{"formula": "the aqueous cleavage of the Si-P bond of Si(OH)3-PH2 (a cluster model of phosphorus-doped silicon) by HF", "case": "3 further explicit waters, etchant at 1 mol/L, associative path", "xc": "LC-ωPBE-D3(BJ)/SMD//B3LYP-D4", "remark": "this method missed its lab check", "Δ‡G at 25 °C (greatest increase from the reactants or any preceding local minimum) [kJ mol⁻¹]": 61.1, "log10 of the Eyring rate constant per bond (s⁻¹) at 25 °C and 1 M etchant": 2.1}